{"formula": "ZrTiNi2Si4", "sg": "#6", "case": "+4.5% biaxial strain parallel to (010), zero out-of-plane strain", "xc": "DFT (PBEsol)", "density of states within about 0.2 eV of the Fermi level [states/eV per atom]": 0.357}
{"formula": "TaNbVN3", "sg": "Amm2", "xc": "SCAN", "density of states within about 0.2 eV of the Fermi level [states/eV per atom]": 0.109}
{"formula": "MoGeSi", "sg": "#123", "case": "(001)-plane biaxial strain: -0.75%", "xc": "WC", "density of states within about 0.2 eV of the Fermi level [states/eV per atom]": 0.157}
{"formula": "HfNbCN", "sg": "P4/mmm", "case": "+1.5% biaxial strain in the (001) plane", "xc": "DFT (r2SCAN)", "density of states within about 0.2 eV of the Fermi level [states/eV per atom]": 0.339, "mean Fermi velocity [10⁵ m/s]": 8.343}